First-principles data

## Ba2ZrTiO6 [P4mm], 2 + 2 superlattice
GGA-PBEsol results
density: 6.212 g/cm³
mean distance to the nearest neighbour: 2.178 Å
lattice constant a: 4.095 Å
lattice constant c: 16.25 Å
mean distance from Ti to its 6 nearest neighbours: 2.012 Å
mean distance from Zr to its 6 nearest neighbours: 2.072 Å

## NbSe2 [P6_3mc]
r2SCAN+D3(BJ) results
density: 6.296 g/cm³
mean distance to the nearest neighbour: 2.597 Å
lattice constant a: 3.476 Å
lattice constant c: 12.65 Å
mean distance from Se to its 3 nearest neighbours: 2.598 Å
expt.: NbSe2 (2H, P63/mmc): density = 6.3 g/cm³